Simulation summary

| compound | space group | theory | remark | electronic thermal conductivity κ_e at 300 K estimated using the Wiedemann-Franz law [W/mK] | bulk/shear modulus ratio | compressional wave velocity [km s⁻¹] | shear wave velocity [km s⁻¹] | mean sound speed [km s⁻¹] | Debye temperature (Θ_D) [K] | minimum lattice thermal conductivity [W/mK] |
|---|---|---|---|---|---|---|---|---|---|---|
| Zr4GaSnC2 | P-6m2 | DFT (r2SCAN) | metallic, and in good metals electrons carry most of the heat | 34 | 1.46 | 6.21 | 3.72 | 4.11 | 471 | 1.1 |